DFT results

crystal, system, theory, remark, ⁶⁷Zn NQCC (C_Q) [MHz], quadrupole asymmetry parameter η
underdense amorphous InGaZnO4 of density 4.75 g/cm³, "Zn atom (bonded to 4 O; 3.29 Å from the defect) at an O vacancy holding two H (charge 0; as two H on metals; the missing O was bonded to 2 In, 1 Ga and 1 Zn; nearest metals Zn at 2.0 Å, Ga at 2.4 Å, In at 2.5 Å, In at 2.5 Å and Ga at 3.3 Å)", DFT (r2SCAN), such values missed their lab check; a learned potential made the glass, 31.8, 0.39